First-principles data

| Crystal | System | Method | Remark | Energy change on moving the atom from the ninth layer to the top layer [eV] | ΔE_seg (L9 → L2), <0 favourable [eV] | E(layer 3, between dimer rows) − E(layer 9) [eV] | E_seg(9→3), site below a dimer row, negative = favourable [eV] | Segregation energy from layer 9 to layer 4 (between dimer rows), negative if favorable [eV] | ΔE(9→4) under a dimer row, negative when favorable [eV] |
|---|---|---|---|---|---|---|---|---|---|
| Si(001)-(2×1)-Br surface | neutral Sb atom on Si's site, 2.36 nm² slab cell | RPBE//r2SCAN+rVV10 | r2SCAN+rVV10 missed its lab check | -0.15 | -0.03 | -0.04 | 0.07 | -0.09 | 0.09 |